DFT results

Y3ZnAl2 [#123] by GGA-PBEsol -> basal-plane ρλ 19.59 10⁻¹⁶ Ω m², ρλ along the c-axis 27.91 10⁻¹⁶ Ω m², isotropic Poisson ratio (VRH) 0.250, longitudinal acoustic velocity (polycrystalline average) 5.069 km s⁻¹, aggregate shear-wave velocity VS 2.926 km s⁻¹, θD^el 343.1 K
Y4Rh3Pd [P4/mmm] by rMS-RPBEl -> N(E) within ~0.2 eV of EF 0.540 states/eV per atom